Simulation summary

MACE-MPA-0+D3(BJ) (machine-learned potential) gives GaB3N4 (P-43m) an energy of formation of -0.87 eV per atom.
r²SCAN+D3(BJ)-ATM predicts that HfZr$_2$Ag (P4/mmm) has an energy of formation of -0.08 eV per atom.
DFT (LDA) gives Ag$_2$Cu$_4$AsPS$_8$ (Pm) (remark: doubtful: it includes the strain energy of another functional's geometry) an energy of formation of -0.26 eV per atom.
MS-B86bl gives Ni$_2$CuAg$_5$Al$_2$ (Pm) (remark: doubtful: it includes the strain energy of another functional's geometry) an energy of formation of 0.10 eV per atom.
DFT-r2SCAN predicts that CaZn$_3$Ta$_4$N$_4$O$_8$ (P$\bar{4}$2m) has an energy of formation of -1.86 eV per atom.
DFT-PBEsol gives CdZnS2 (Pmn21) an energy of formation of -0.72 eV per atom.
DFT-r2SCAN predicts that RbCrSe2 (R-3m) has an energy of formation of -1.09 eV per atom.
DFT-PBEsol predicts that SnGeSi$_8$ (Cm) has an energy of formation of 0.05 eV per atom.
DFT-HSE06 gives Zr$_6$C$_2$O (Pnnm) (remark: doubtful: it includes the strain energy of another functional's geometry) an energy of formation of -1.09 eV per atom.
DFT-r2SCAN gives Ta2CSeS (P2/m) (remark: doubtful: it includes the strain energy of another functional's geometry) an energy of formation of -1.00 eV per atom.
DFT-r2SCAN predicts that Pt$_4$Zn$_3$Ga (I4/mmm) has an energy of formation of -0.64 eV per atom.
DFT-HSE06 predicts that BeCd$_3$Te$_2$Se$_2$ (Cmm2) has an energy of formation of -0.63 eV per atom.
DFT-PBEsol gives ZrTi$_3$Fe$_4$H$_4$ (Fmm2) an energy of formation of -0.37 eV per atom.
GAM predicts that RbCl2F (Cm) (remark: doubtful: it includes the strain energy of another functional's geometry) has an energy of formation of -1.34 eV per atom.
DFT-PBEsol predicts that AgPd$_5$InSb (I4mm) has an energy of formation of -0.30 eV per atom.
OFR2 gives SrCaAuAl (Amm2) (remark: doubtful: it includes the strain energy of another functional's geometry) an energy of formation of -0.48 eV per atom.
DFT-PBEsol predicts that Mg2Y2Rh4Sn3Si (Cm) has an energy of formation of -0.74 eV per atom.
DFT-r2SCAN predicts that Ti6W3Co2Ni (Cmmm) (remark: doubtful: a missing or small moment may come from starting with too little spin, or none) has an energy of formation of -0.15 eV per atom.
vdW-DF predicts that Sr3LaPd4As4 (C2/m) (remark: doubtful: it includes the strain energy of another functional's geometry) has an energy of formation of -1.05 eV per atom.
DFT (LDA) predicts that K3Ba6Bi2SbO3 (C2/m) (remark: doubtful: it includes the strain energy of another functional's geometry) has an energy of formation of -1.74 eV per atom.
DFT-HSE06 predicts that Rh$_2$ZnGe (P4/mmm) (remark: doubtful: it includes the strain energy of another functional's geometry) has an energy of formation of -0.67 eV per atom.
WC predicts that Sc2FeRuCo4C2 (I4/mmm) (remark: doubtful: it includes the strain energy of another functional's geometry) has an energy of formation of -0.32 eV per atom.
DFT-r2SCAN gives Ca$_4$Pd$_4$AsP$_3$ (Fmm2) an energy of formation of -1.11 eV per atom.
DFT-HSE06 gives Ba4As2O (I4mm) (remark: doubtful: it includes the strain energy of another functional's geometry) an energy of formation of -1.68 eV per atom.